DFT results

SiGe₃As₄O₂ in P1
functional: DFT (PBE)
remark: doubtful: it includes the strain energy of another functional's geometry
mixing energy relative to Si₂As₂O and Ge₂As₂O in the Cmc21 structure: -3.902 meV/atom